Task: estimate the LDA on r2SCAN+rVV10 geometries result for a shorted FeCAP made of (001)-oriented Pca21 Hf₀.₅Zr₀.₅O₂ and Mo(110) electrodes (film 8 cation planes thick, ordered alloying, bcc Mo at the film's in-plane lattice constant, sharp monodomain, cubic fluorite reference for P, W monolayer substituting the top electrode's film-side first plane, polarization pointing from the bottom interface toward the top) (remark: the same calculation in HSE06 missed its lab check).
Answer: electron Schottky barrier height with polarization pointing away from the interface 1.27 eV, electron Schottky barrier height with polarization pointing toward the interface 1.67 eV, hole SBH at the interface on the tail side of the polarization vector 2.73 eV and hole Schottky barrier height with polarization pointing toward the interface 2.32 eV